First-principles data

- Sn2Pb3Si3 [Cmm2]: r2SCAN lowest optical phonon at the zone centre (negative if imaginary) 16.13 cm⁻¹
- K₂InGaH₄ [Amm2, No. 38]: PBEsol lowest optical phonon at the zone centre (negative if imaginary) 73.99 cm⁻¹
- Au₃In [Pm-3m, No. 221]: r2SCAN lowest optical phonon at the zone centre (negative if imaginary) 43.99 cm⁻¹, electron-phonon coupling constant λ 0.923, electrons' mean free path at 300 K 5.122 nm
- ordered MgS₀.₂₅Se₀.₇₅ [R3m, No. 160]: r2SCAN lowest optical phonon at the zone centre (negative if imaginary) 44.70 cm⁻¹, mean lattice thermal conductivity at 300 K 16.92 W/(m K), lattice thermal conductivity across the c axis at 300 K 19.37 W/(m K), mean lattice thermal conductivity at 300 K with a single isotope of each element 18.28 W/(m K)
- AgZn₂InSe₄ [I-42m, No. 121], cell parameters taken from AgZn₂InS₄: PBEsol lowest optical phonon at the zone centre (negative if imaginary) -28.99 cm⁻¹
- NaScOsH₆ [F-43m, No. 216], cell parameters taken from NaLaOsH₆: r2SCAN lowest optical phonon at the zone centre (negative if imaginary) -197.9 cm⁻¹, mean electronic relative permittivity 5.781, long-wavelength refractive index (mean over directions) 2.404, birefringence (extraordinary less ordinary index) 0.000
- Zr₅Zn [P-62m, No. 189]: PET-MAD-S 1.6 (machine-learned potential) lowest optical phonon at the zone centre (negative if imaginary) 67.20 cm⁻¹
- CsKRb2Li4Te4 [I4mm]: r²SCAN+D4 lowest optical phonon at the zone centre (negative if imaginary) 53.46 cm⁻¹, mean electronic relative permittivity 4.158, long-wavelength refractive index (mean over directions) 2.039, birefringence (extraordinary less ordinary index) -0.069
- InCdVBr₆ [P312, No. 149], cell parameters taken from InMnVBr₆: PBEsol lowest optical phonon at the zone centre (negative if imaginary) 17.27 cm⁻¹
- PtTiCuAl [P4₂/mmc, No. 131]: HSE06 (remark: doubtful) lowest optical phonon at the zone centre (negative if imaginary) 46.01 cm⁻¹
- CuGaSe2 [P42/m]: PET-OMAD-S (machine-learned potential) lowest optical phonon at the zone centre (negative if imaginary) 53.24 cm⁻¹
- CaMn2As2 [P-3m1], +2% biaxial strain in the (0001) plane: HSE06 (remark: not the ground state) lowest optical phonon at the zone centre (negative if imaginary) 91.71 cm⁻¹
- MgZn₅Te₆ [P3m1, No. 156], -0.8% isotropic strain within the (10-10) plane: r2SCAN lowest optical phonon at the zone centre (negative if imaginary) 23.63 cm⁻¹, mean electronic relative permittivity 7.260, long-wavelength refractive index (mean over directions) 2.695
- TiAlO₃ [R-3, No. 148]: PBEsol lowest optical phonon at the zone centre (negative if imaginary) 56.00 cm⁻¹
- Cs₂AgRhH₆ [P-3m1, No. 164]: PBEsol lowest optical phonon at the zone centre (negative if imaginary) 13.51 cm⁻¹, mean electronic relative permittivity 3.974, long-wavelength refractive index (mean over directions) 1.994, birefringence (extraordinary less ordinary index) 0.380
- SnPb₃Se₂Te₂ [Fmm2, No. 42]: r2SCAN lowest optical phonon at the zone centre (negative if imaginary) -33.29 cm⁻¹